Simulation summary

antipolar orthorhombic (Pbca) ZrO$_2$ doped with 6.25 cat.% Dy, charge-compensated by oxygen vacancies on 1.56% of the O sites (fully relaxed, single Zr$_{30}$Dy$_2$O$_{63}$ SQS) was studied in HSE06 on r2SCAN+rVV10 geometries (remark: not checked against measurements; 4f levels left out), where its highest occupied level relative to that of the polar Pca2_1 phase, aligned at the anions equals -0.10 eV and its conduction-band-minimum shift from the polar Pca21 phase's value, anion-aligned equals -0.01 eV.

Within HSE06 on r2SCAN+rVV10 geometries, Sb-doped m-ZrO$_2$ (P21/c), 18.8 cat% Sb, with 4.69% compensating O vacancies (fully relaxed, single Zr$_{26}$Sb$_6$O$_{61}$ SQS) (remark: not checked against measurements) is found to have a highest occupied level relative to that of the polar Pca2_1 phase, aligned at the anions of 0.20 eV and a conduction-band-minimum shift from the polar Pca21 phase's value, anion-aligned of -0.37 eV.

Gd,Si-codoped m-Hf$_{0.5}$Zr$_{0.5}$O$_2$ (P21/c), 6.25% Gd and 3.12% Si per cation site, compensating V_O on 1.56% of O sites (fully relaxed, single Zr$_{15}$Hf$_{14}$Gd$_2$SiO$_{63}$ SQS) was studied in HSE06 on r2SCAN+rVV10 geometries (remark: not checked against measurements; 4f levels left out), where its highest occupied level relative to that of the polar Pca2_1 phase, aligned at the anions equals 0.03 eV and its conduction-band-minimum shift from the polar Pca21 phase's value, anion-aligned equals 0.22 eV.

tetragonal HfO$_2$:Y,Ta (P42/nmc, 12.5% Y and 12.5% Ta relative to all cations) (fully relaxed, single Hf$_{24}$Y$_4$Ta$_4$O$_{64}$ SQS) was studied in HSE06 on r2SCAN+rVV10 geometries (remark: not checked against measurements), where its highest occupied level relative to that of the polar Pca2_1 phase, aligned at the anions equals -0.07 eV and its conduction-band-minimum shift from the polar Pca21 phase's value, anion-aligned equals 0.11 eV.

Sm-doped m-Hf$_{0.5}$Zr$_{0.5}$O$_2$ (P21/c), 18.8 cat% Sm, with 4.69% compensating O vacancies (fully relaxed, single Hf$_{13}$Zr$_{13}$Sm$_6$O$_{61}$ SQS) was studied in HSE06 on r2SCAN+rVV10 geometries (remark: not checked against measurements; the polar phase is strongly distorted; a more distorted form of the stress-free polar phase is lower; 4f levels left out), where its highest occupied level relative to that of the polar Pca2_1 phase, aligned at the anions equals -0.05 eV and its conduction-band-minimum shift from the polar Pca21 phase's value, anion-aligned equals -0.06 eV.

Within HSE06 on r2SCAN+rVV10 geometries, tetragonal (P42/nmc) HfO$_2$ co-doped with Al on 12.5% and Ti on 6.25% of the cation sites, with compensating vacancies on 3.12% of the O sites (fully relaxed, single Hf$_{26}$Al$_4$Ti$_2$O$_{62}$ SQS) (remark: not checked against measurements; the polar phase is strongly distorted; the tetragonal cell is distorted, and is tetragonal only on average) is found to have a highest occupied level relative to that of the polar Pca2_1 phase, aligned at the anions of -0.14 eV and a conduction-band-minimum shift from the polar Pca21 phase's value, anion-aligned of 0.09 eV.

tetragonal (P42/nmc) ZrO2 with Er on 12.5% of the cation sites and compensating vacancies on 3.12% of the O sites (stress-free, one quasi-random Zr28Er4O62 cell) was studied in HSE06 on r2SCAN+rVV10 geometries (remark: not checked against measurements; a more distorted form of the stress-free polar phase is lower; 4f levels left out), where its highest occupied level relative to that of the polar Pca2_1 phase, aligned at the anions equals -0.03 eV and its conduction-band-minimum shift from the polar Pca21 phase's value, anion-aligned equals 0.59 eV.

Within HSE06 on r2SCAN+rVV10 geometries, antipolar orthorhombic Hf$_{0.5}$Zr$_{0.5}$O$_2$ (Pbca) with 3.12 cat.% Al, 3.12 cat.% Y and charge-compensating oxygen vacancies (1.56% of O sites) (fully relaxed, single Hf$_{15}$Zr$_{15}$AlYO$_{63}$ SQS) (remark: not checked against measurements) is found to have a highest occupied level relative to that of the polar Pca2_1 phase, aligned at the anions of -0.12 eV and a conduction-band-minimum shift from the polar Pca21 phase's value, anion-aligned of 0.02 eV.

Within HSE06 on r2SCAN+rVV10 geometries, Al-doped m-ZrO$_2$ (P21/c), 6.25 cat% Al, with 1.56% compensating O vacancies (fully relaxed, single Zr$_{30}$Al$_2$O$_{63}$ SQS) (remark: not checked against measurements) is found to have a highest occupied level relative to that of the polar Pca2_1 phase, aligned at the anions of 0.05 eV and a conduction-band-minimum shift from the polar Pca21 phase's value, anion-aligned of 0.10 eV.

monoclinic (P21/c) Hf0.5Zr0.5O2 with Ce on 6.25% of the cation sites (stress-free, one quasi-random Hf15Zr15Ce2O64 cell) was studied in HSE06 on r2SCAN+rVV10 geometries (remark: not checked against measurements), where its highest occupied level relative to that of the polar Pca2_1 phase, aligned at the anions equals 0.00 eV and its conduction-band-minimum shift from the polar Pca21 phase's value, anion-aligned equals 0.08 eV.

monoclinic (P21/c) ZrO2 with Al on 6.25% of the cation sites, Sc on 6.25% of the cation sites and compensating vacancies on 3.12% of the O sites (stress-free, one quasi-random Zr28Al2Sc2O62 cell) was studied in HSE06 on r2SCAN+rVV10 geometries (remark: not checked against measurements; a more distorted form of the stress-free polar phase is lower), where its highest occupied level relative to that of the polar Pca2_1 phase, aligned at the anions equals 0.07 eV and its conduction-band-minimum shift from the polar Pca21 phase's value, anion-aligned equals -0.07 eV.

Within HSE06 on r2SCAN+rVV10 geometries, monoclinic (P21/c) HfO2 with uncompensated vacancies on 1.56% of the O sites (stress-free, Hf32O63 cell) (remark: not checked against measurements) is found to have a highest occupied level relative to that of the polar Pca2_1 phase, aligned at the anions of -0.06 eV and a conduction-band-minimum shift from the polar Pca21 phase's value, anion-aligned of -0.15 eV.

Within HSE06 on r2SCAN+rVV10 geometries, B-doped m-ZrO$_2$ (P21/c), 12.5 cat% B, with 3.12% compensating O vacancies (fully relaxed, single Zr$_{28}$B$_4$O$_{62}$ SQS) (remark: not checked against measurements; the polar phase is strongly distorted) is found to have a highest occupied level relative to that of the polar Pca2_1 phase, aligned at the anions of -0.11 eV and a conduction-band-minimum shift from the polar Pca21 phase's value, anion-aligned of -0.04 eV.

Within HSE06 on r2SCAN+rVV10 geometries, HfO$_2$ in the antipolar Pbca structure, dual-substituted on the cation sublattice with 3.12% Y and 3.12% Ta (fully relaxed, single Hf$_{30}$YTaO$_{64}$ SQS) (remark: not checked against measurements) is found to have a highest occupied level relative to that of the polar Pca2_1 phase, aligned at the anions of -0.13 eV and a conduction-band-minimum shift from the polar Pca21 phase's value, anion-aligned of -0.05 eV.

monoclinic (P21/c) ZrO2 with Y on 18.8% of the cation sites and compensating vacancies on 4.69% of the O sites (stress-free, one quasi-random Zr26Y6O61 cell) was studied in HSE06 on r2SCAN+rVV10 geometries (remark: not checked against measurements; the polar phase is strongly distorted; a more distorted form of the stress-free polar phase is lower), where its highest occupied level relative to that of the polar Pca2_1 phase, aligned at the anions equals -0.08 eV and its conduction-band-minimum shift from the polar Pca21 phase's value, anion-aligned equals 0.02 eV.

Within HSE06 on r2SCAN+rVV10 geometries, antipolar orthorhombic (Pbca) HfO$_2$ doped with 3.12 cat.% Pb, charge-compensated by oxygen vacancies on 1.56% of the O sites (fully relaxed, single Hf$_{31}$PbO$_{63}$ SQS) (remark: not checked against measurements) is found to have a highest occupied level relative to that of the polar Pca2_1 phase, aligned at the anions of 0.02 eV and a conduction-band-minimum shift from the polar Pca21 phase's value, anion-aligned of 0.01 eV.

HfO$_2$ in the antipolar Pbca structure, dual-substituted on the cation sublattice with 6.25% La and 6.25% Ta (fully relaxed, single Hf$_{28}$La$_2$Ta$_2$O$_{64}$ SQS) was studied in HSE06 on r2SCAN+rVV10 geometries (remark: not checked against measurements), where its highest occupied level relative to that of the polar Pca2_1 phase, aligned at the anions equals -0.02 eV and its conduction-band-minimum shift from the polar Pca21 phase's value, anion-aligned equals -0.10 eV.

tetragonal (P42/nmc) HfO$_2$:Ni with Ni at a cation-site fraction of 9.38% and compensating V_O at an O-site fraction of 4.69% (fully relaxed, single Hf$_{29}$Ni$_3$O$_{61}$ SQS) was studied in HSE06 on r2SCAN+rVV10 geometries (remark: not checked against measurements; the tetragonal cell is distorted, and is tetragonal only on average), where its highest occupied level relative to that of the polar Pca2_1 phase, aligned at the anions equals 0.05 eV and its conduction-band-minimum shift from the polar Pca21 phase's value, anion-aligned equals 0.68 eV.

Within HSE06 on r2SCAN+rVV10 geometries, antipolar orthorhombic (Pbca) Hf0.5Zr0.5O2 with Ga on 3.12% of the cation sites and Ta on 3.12% of the cation sites (stress-free, one quasi-random Hf15Zr15GaTaO64 cell) (remark: not checked against measurements) is found to have a highest occupied level relative to that of the polar Pca2_1 phase, aligned at the anions of -0.09 eV and a conduction-band-minimum shift from the polar Pca21 phase's value, anion-aligned of -0.11 eV.

HfO$_2$ in the tetragonal P42/nmc phase with 6.25% cerium substitution on the cation sublattice (fully relaxed, single Hf$_{30}$Ce$_2$O$_{64}$ SQS) was studied in HSE06 on r2SCAN+rVV10 geometries (remark: not checked against measurements), where its highest occupied level relative to that of the polar Pca2_1 phase, aligned at the anions equals -0.19 eV and its conduction-band-minimum shift from the polar Pca21 phase's value, anion-aligned equals 0.05 eV.

tetragonal (P42/nmc) Hf0.5Zr0.5O2 with Ga on 12.5% of the cation sites and Nb on 12.5% of the cation sites (stress-free, one quasi-random Hf12Zr12Ga4Nb4O64 cell) was studied in HSE06 on r2SCAN+rVV10 geometries (remark: not checked against measurements; the tetragonal cell is distorted, and is tetragonal only on average), where its highest occupied level relative to that of the polar Pca2_1 phase, aligned at the anions equals -0.19 eV and its conduction-band-minimum shift from the polar Pca21 phase's value, anion-aligned equals -0.08 eV.

monoclinic Hf$_{0.75}$Zr$_{0.25}$O$_2$ (P21/c) with uncompensated O vacancies on 3.12% of O sites (fully relaxed, single Hf$_{24}$Zr$_8$O$_{62}$ SQS) was studied in HSE06 on r2SCAN+rVV10 geometries (remark: not checked against measurements), where its highest occupied level relative to that of the polar Pca2_1 phase, aligned at the anions equals 0.42 eV and its conduction-band-minimum shift from the polar Pca21 phase's value, anion-aligned equals 0.06 eV.

La,Al-codoped m-HfO$_2$ (P21/c), 3.12% La and 3.12% Al per cation site, compensating V_O on 1.56% of O sites (fully relaxed, single Hf$_{30}$LaAlO$_{63}$ SQS) was studied in HSE06 on r2SCAN+rVV10 geometries (remark: not checked against measurements), where its highest occupied level relative to that of the polar Pca2_1 phase, aligned at the anions equals 0.07 eV and its conduction-band-minimum shift from the polar Pca21 phase's value, anion-aligned equals -0.15 eV.

Gd,Ce-codoped m-HfO$_2$ (P21/c), 12.5% Gd and 6.25% Ce per cation site, compensating V_O on 3.12% of O sites (fully relaxed, single Hf$_{26}$Gd$_4$Ce$_2$O$_{62}$ SQS) was studied in HSE06 on r2SCAN+rVV10 geometries (remark: not checked against measurements; the polar phase is strongly distorted; 4f levels left out), where its highest occupied level relative to that of the polar Pca2_1 phase, aligned at the anions equals -0.07 eV and its conduction-band-minimum shift from the polar Pca21 phase's value, anion-aligned equals 0.13 eV.